Co3GaAl2 (space group P4/mmm) was studied in DFT-PBEsol, where its lowest optical phonon at the zone centre (negative if imaginary) equals 152.6 cm⁻¹.
Within DFT-PBEsol, Ni3Zn (space group Pm-3m) is found to have a lowest optical phonon at the zone centre (negative if imaginary) of 187.9 cm⁻¹.
V3Mo2 (space group R-3m) (at 12 GPa) was studied in PET-OMat-S (machine-learned potential), where its lowest optical phonon at the zone centre (negative if imaginary) equals 211.4 cm⁻¹.
Within DFT-PBEsol, Cs3K2AgSb2 (space group R-3m) (-4.5% biaxial strain in the (0001) plane, other dimensions held) is found to have a lowest optical phonon at the zone centre (negative if imaginary) of 43.13 cm⁻¹.
Within SevenNet-0 (machine-learned potential), CuInSi2O6 (space group R32) is found to have a lowest optical phonon at the zone centre (negative if imaginary) of 27.68 cm⁻¹.
ordered In0.8Al0.2As0.6Sb0.4 (space group R3m) (+1.5% biaxial strain in the (0001) plane) was studied in DFT-PBEsol, where its lowest optical phonon at the zone centre (negative if imaginary) equals 27.19 cm⁻¹.
Zn2Cd4SeTe5 (space group P3m1) (-3% biaxial strain in the (0001) plane) was studied in DFT-PBEsol, where its lowest optical phonon at the zone centre (negative if imaginary) equals 18.96 cm⁻¹.
Within DFT (r2SCAN), ordered SrAgP0.5As0.5 (space group P-6m2) (at 1 GPa) is found to have a lowest optical phonon at the zone centre (negative if imaginary) of 67.00 cm⁻¹.
Within DFT (r2SCAN), beta-Cu2HgI4 (space group I-42m) (+1.5% uniaxial strain along [001]) is found to have a lowest optical phonon at the zone centre (negative if imaginary) of 36.49 cm⁻¹.
Within HSE06+D3(BJ), 1T-TaS2 (space group P-3m1) (+2.4% biaxial strain in the (0001) plane) is found to have a lowest optical phonon at the zone centre (negative if imaginary) of 226.5 cm⁻¹.
Within DFT-PBEsol, W4AlGe (space group I422) is found to have a lowest optical phonon at the zone centre (negative if imaginary) of 96.41 cm⁻¹.
Within DFT (r2SCAN), Ag3AuSe2 (space group R32) (-1% uniaxial strain along [11-20]) is found to have a lowest optical phonon at the zone centre (negative if imaginary) of 51.83 cm⁻¹.
Within MACE-MPA-0 (machine-learned potential), Ta2NbSiC4 (space group P3m1) is found to have a lowest optical phonon at the zone centre (negative if imaginary) of 42.29 cm⁻¹.
Within PET-OMat-S (machine-learned potential), CoAg5 (space group Cmmm) (remark: not the ground state) is found to have a lowest optical phonon at the zone centre (negative if imaginary) of 90.36 cm⁻¹.
Zr2N2Se (space group P63/mmc) was studied in SevenNet-0 (machine-learned potential), where its lowest optical phonon at the zone centre (negative if imaginary) equals 54.58 cm⁻¹.
Within N12, Al3As2Bi (space group Imm2) is found to have a lowest optical phonon at the zone centre (negative if imaginary) of 57.23 cm⁻¹.
Within CHGNet 0.3.0 (machine-learned potential), Sn5GeSi3C3 (space group Cm) (+1% biaxial strain in the (010) plane) is found to have a lowest optical phonon at the zone centre (negative if imaginary) of 23.75 cm⁻¹.
Within DFT (r2SCAN), Mg5CdS2Se4 (space group P1) is found to have a lowest optical phonon at the zone centre (negative if imaginary) of 53.57 cm⁻¹.
Rb2CaThO4 (space group P2/m) (+1.2% biaxial strain in the (010) plane) was studied in DFT-PBEsol, where its lowest optical phonon at the zone centre (negative if imaginary) equals 44.74 cm⁻¹, its mean electronic relative permittivity equals 3.600 and its long-wavelength refractive index (mean over directions) equals 1.897.
ordered Cs2Te0.5Se0.5S2 (space group Cm) was studied in DFT-PBEsol, where its lowest optical phonon at the zone centre (negative if imaginary) equals 32.74 cm⁻¹.
LiYPtPb (space group F-43m) was studied in DFT (LDA), where its lowest optical phonon at the zone centre (negative if imaginary) equals 108.3 cm⁻¹.
Fe3Al (space group Fm-3m) (+2% biaxial strain in the (001) plane, other dimensions held) was studied in MEAM (force field), where its lowest optical phonon at the zone centre (negative if imaginary) equals 213.7 cm⁻¹.
Within r²SCAN+D3(BJ), Ba2InO3Cl (space group P4/nmm) is found to have a lowest optical phonon at the zone centre (negative if imaginary) of 40.57 cm⁻¹, a mean electronic relative permittivity of 3.834, a long-wavelength refractive index (mean over directions) of 1.958 and a birefringence (extraordinary less ordinary index) of -0.015.
PbLaO2F (space group P2_1/m) was studied in DFT-PBEsol, where its lowest optical phonon at the zone centre (negative if imaginary) equals 57.78 cm⁻¹, its mean electronic relative permittivity equals 4.211 and its long-wavelength refractive index (mean over directions) equals 2.052.